Computed values

r²SCAN+rVV10 gives tetragonal (P42/nmc) Hf0.5Zr0.5O2 with Si on 6.25% of the cation sites (clamped to the polar phase's (001) plane at -1% biaxial strain, in its own lowest orientation, one quasi-random Hf15Zr15Si2O64 cell) (remark: the tetragonal cell is distorted, and is tetragonal only on average) an average Bader charge of Si of 3.31 e, an average Bader charge of Hf of 2.73 e, an average Bader charge of Zr of 2.70 e and an average Bader charge of O of -1.38 e. r2SCAN predicts that Be substituting for Ga at the Ga core of a 30° Shockley partial in cubic GaAs (F-43m) (Burgers vector 1/6⟨112⟩, line along ⟨110⟩, glide plane (111), core structure: glide set, with its core atoms paired along the line, one defect per 16.0 Å of line) (remark: this method missed its lab check in Si; includes the potential of a charged line, which depends on the cell) has a dislocation binding energy for a Fermi level 0.18 eV above the valence band maximum, positive if attractive of 0.74 eV and a dislocation binding energy for a Fermi level 0.88 eV above the valence band maximum, positive if attractive of -0.10 eV. HSE06-D3(BJ)//r²SCAN+rVV10 gives the reaction SiH3CH3(g) → SiH2CH3* + H* (dissociative adsorption) at the two atoms of one dimer (bare Si and bare Si) on bare Si(001)-2×1 in a supercell containing four dimers (lateral cell area of 1.18 nm²) (remark: r2SCAN+rVV10 missed its lab check on barriers) an energy barrier measured from the adsorbed state of 0.34 eV, a saddle-point energy relative to the separated reactants of -0.40 eV, a reverse activation barrier Ea(rev) of 2.03 eV and an energetic span of the reaction path (largest rise from any state to a later one) of 0.34 eV. RPBE//rev-vdW-DF2 gives Mo(acac)2* → Mo(acac)* + acac* on Mo(321) (acac: acetylacetonate) (remark: an earlier saddle may be higher; the top lies below the separated reactants or products) an activation barrier relative to the adsorbed reactant of -0.34 eV.